{"formula": "ReGa", "sg": "No. 194", "xc": "r2SCAN", "magnetic moment per atom [μB per atom]": 0.00}
{"formula": "NiAlSi2P4", "sg": "No. 121", "xc": "r2SCAN", "magnetic moment per atom [μB per atom]": 0.00}
{"formula": "Tl2PbO2", "sg": "No. 166", "xc": "optB86b-vdW", "magnetic moment per atom [μB per atom]": 0.00}
{"formula": "SnAsTe", "sg": "R-3m", "xc": "rVV10", "magnetic moment per atom [μB per atom]": 0.00}